First-principles data

Within r²SCAN, La3MgAlS7 [P63] (at 300 K) is found to have a lattice heat conductivity of 2.1 W m-1 K-1, an isotopically pure lattice thermal conductivity of 2.2 W m-1 K-1, a lattice thermal conductivity of a polycrystal with 100 nm grains of 1.4 W m-1 K-1, a thermal diffusivity α (lattice only) of 1.3 mm²/s, a volumetric heat capacity at constant volume of 1.62 MJ/(m³ K) and a heat-capacity-weighted relative anharmonic linewidth (% of phonon frequency) of 1.9.

K2NaGaP2 [Ibam, orthorhombic] (at T = 300 K) was studied in r2SCAN+rVV10, where its lattice heat conductivity equals 2.6 W m-1 K-1, its isotopically pure lattice thermal conductivity equals 2.6 W m-1 K-1, its lattice thermal conductivity of a polycrystal with 100 nm grains equals 2.0 W m-1 K-1, its thermal diffusivity α (lattice only) equals 1.7 mm²/s, its volumetric heat capacity at constant volume equals 1.56 MJ/(m³ K) and its heat-capacity-weighted relative anharmonic linewidth (% of phonon frequency) equals 1.9.

Mg6ZnMnO8 [P4/mmm, tetragonal] (at T = 300 K) was studied in r2SCAN+U, where its lattice heat conductivity equals 21 W m-1 K-1, its isotopically pure lattice thermal conductivity equals 22 W m-1 K-1, its lattice thermal conductivity of a polycrystal with 100 nm grains equals 9.3 W m-1 K-1, its thermal diffusivity α (lattice only) equals 6.3 mm²/s, its volumetric heat capacity at constant volume equals 3.34 MJ/(m³ K) and its heat-capacity-weighted relative anharmonic linewidth (% of phonon frequency) equals 1.4.

BaZn2As2 [Fddd] (at 300 K) was studied in r2SCAN+rVV10, where its lattice thermal conductivity along the a axis equals 2.0 W m-1 K-1, its lattice contribution to the b-axis thermal conductivity equals 1.9 W m-1 K-1 and its κ_L,c equals 1.7 W m-1 K-1.

NiInCr4S8 [F-43m] (at 300 K) was studied in r²SCAN, where its lattice heat conductivity equals 11 W m-1 K-1, its isotopically pure lattice thermal conductivity equals 11 W m-1 K-1, its lattice thermal conductivity of a polycrystal with 100 nm grains equals 5.5 W m-1 K-1, its thermal diffusivity α (lattice only) equals 5.4 mm²/s, its volumetric heat capacity at constant volume equals 2.02 MJ/(m³ K) and its heat-capacity-weighted relative anharmonic linewidth (% of phonon frequency) equals 0.72.

Within r²SCAN, Ca4BiAsO [I4mm] (at 300 K) is found to have a lattice thermal conductivity along the a axis of 3.3 W m-1 K-1, a lattice contribution to the b-axis thermal conductivity of 3.3 W m-1 K-1 and a κ_L,c of 2.1 W m-1 K-1.

Within r²SCAN, La3ScO6 [R-3, rhombohedral] (at T = 600 K) is found to have a lattice heat conductivity of 2.8 W m-1 K-1, an isotopically pure lattice thermal conductivity of 2.8 W m-1 K-1, a lattice thermal conductivity of a polycrystal with 100 nm grains of 2.2 W m-1 K-1, a thermal diffusivity α (lattice only) of 1.2 mm²/s, a volumetric heat capacity at constant volume of 2.40 MJ/(m³ K) and a heat-capacity-weighted relative anharmonic linewidth (% of phonon frequency) of 6.3.

Pd17Se15 [Pm-3m, cubic] (at T = 600 K) was studied in r²SCAN (remark: metallic, and in good metals electrons carry most of the heat; the lattice part leaves out scattering by electrons, so may be too high), where its lattice heat conductivity equals 0.86 W m-1 K-1, its isotopically pure lattice thermal conductivity equals 0.87 W m-1 K-1, its lattice thermal conductivity of a polycrystal with 100 nm grains equals 0.74 W m-1 K-1, its thermal diffusivity α (lattice only) equals 0.40 mm²/s, its volumetric heat capacity at constant volume equals 2.14 MJ/(m³ K) and its heat-capacity-weighted relative anharmonic linewidth (% of phonon frequency) equals 5.1.